wurtzite AlN alloyed with Ca and Ti at 16.7% and 16.7% of the cation sites, respectively, (0001) growth plane, +1% biaxial strain, disorder represented by a single quasi-random Al$_{32}$Ca$_{8}$Ti$_{8}$N$_{48}$ supercell by r2SCAN+rVV10 => mean Born effective charge of Al (perpendicular to c) 2.67 e, mean Born effective charge of Al (along c) 2.79 e, mean Born effective charge of Ca (perpendicular to c) 2.19 e, mean Born effective charge of Ca (along c) 2.29 e, mean Born effective charge of Ti (perpendicular to c) 3.38 e, mean Born effective charge of Ti (along c) 3.61 e
wurtzite AlN alloyed with Zn and Hf at 16.7% and 16.7% of the cation sites, respectively, (0001) growth plane, -3% biaxial strain, disorder represented by a single quasi-random Al$_{32}$Zn$_{8}$Hf$_{8}$N$_{48}$ supercell by r2SCAN+rVV10 => mean Born effective charge of Al (perpendicular to c) 2.63 e, mean Born effective charge of Al (along c) 2.73 e, mean Born effective charge of Zn (perpendicular to c) 1.75 e, mean Born effective charge of Zn (along c) 1.93 e, mean Born effective charge of Hf (perpendicular to c) 3.69 e, mean Born effective charge of Hf (along c) 3.92 e
wurtzite AlN with B on 16.7% of the cation sites, (0001) film at +1% biaxial strain, one quasi-random Al40B8N48 cell by r2SCAN+rVV10 => mean Born effective charge of Al (perpendicular to c) 2.54 e, mean Born effective charge of Al (along c) 2.73 e, mean Born effective charge of B (perpendicular to c) 2.34 e, mean Born effective charge of B (along c) 2.30 e, mean Born effective charge of N (perpendicular to c) -2.50 e, mean Born effective charge of N (along c) -2.66 e
wurtzite Al$_{0.67}$Sc$_{0.33}$N doped with 12.5% Lu on the cation sites, 0 GPa, Al$_{26}$Sc$_{16}$Lu$_{6}$N$_{48}$ quasirandom supercell, single configuration by r2SCAN+rVV10 => mean Born effective charge of Al (perpendicular to c) 2.68 e, mean Born effective charge of Al (along c) 2.76 e, mean Born effective charge of Sc (perpendicular to c) 3.03 e, mean Born effective charge of Sc (along c) 3.32 e, mean Born effective charge of Lu (perpendicular to c) 2.85 e, mean Born effective charge of Lu (along c) 3.23 e
tetragonal (P42/nmc) ZrO2 with Al on 6.25% of the cation sites and Ta on 6.25% of the cation sites, clamped to the polar phase's (001) plane at 0% biaxial strain, in its own lowest orientation, one quasi-random Zr28Al2Ta2O64 cell by r2SCAN+rVV10 (remark: the tetragonal cell is distorted, and is tetragonal only on average) => mean Born effective charge of Al 3.27 e, mean Born effective charge of Zr 5.38 e, mean Born effective charge of Ta 6.34 e, mean Born effective charge of O -2.65 e
monoclinic (P21/c) Hf0.5Zr0.5O2 with Al on 3.12% of the cation sites and Ta on 3.12% of the cation sites, stress-free, one quasi-random Hf15Zr15AlTaO64 cell by r2SCAN+rVV10 => mean Born effective charge of Al 3.51 e, mean Born effective charge of Hf 5.18 e, mean Born effective charge of Zr 5.25 e, mean Born effective charge of Ta 6.21 e, mean Born effective charge of O -2.60 e
wurtzite Al$_{0.75}$Sc$_{0.25}$N alloyed with Mg and Hf at 8.33% and 8.33% of the cation sites, respectively, 0 GPa, Al$_{28}$Sc$_{12}$Hf$_{4}$Mg$_{4}$N$_{48}$ quasirandom supercell, single configuration by r2SCAN+rVV10 => mean Born effective charge of Al (perpendicular to c) 2.64 e, mean Born effective charge of Al (along c) 2.76 e, mean Born effective charge of Hf (perpendicular to c) 3.55 e, mean Born effective charge of Hf (along c) 4.11 e, mean Born effective charge of Sc (perpendicular to c) 3.00 e, mean Born effective charge of Sc (along c) 3.30 e
wurtzite AlN alloyed with Zn and Hf at 8.33% and 8.33% of the cation sites, respectively, (0001) growth plane, -2% biaxial strain, disorder represented by a single quasi-random Al$_{40}$Zn$_{4}$Hf$_{4}$N$_{48}$ supercell by r2SCAN+rVV10 => mean Born effective charge of Al (perpendicular to c) 2.57 e, mean Born effective charge of Al (along c) 2.71 e, mean Born effective charge of Zn (perpendicular to c) 1.74 e, mean Born effective charge of Zn (along c) 1.96 e, mean Born effective charge of Hf (perpendicular to c) 3.55 e, mean Born effective charge of Hf (along c) 4.10 e